{"formula": "orthorhombic Tl4SeI2", "sg": "Pbam", "xc": "r2SCAN+rVV10", "heat of formation [eV/atom]": -0.6}
{"formula": "cubic Co3Si", "sg": "Pm-3m", "xc": "DFT (r2SCAN)", "heat of formation [eV/atom]": -0.1}
{"formula": "hexagonal InHf2", "sg": "P63/mmc", "xc": "DFT (r2SCAN)", "heat of formation [eV/atom]": -0.2}
{"formula": "rhombohedral AgSb6Te10", "sg": "R-3m", "xc": "r2SCAN+rVV10", "heat of formation [eV/atom]": -0.1}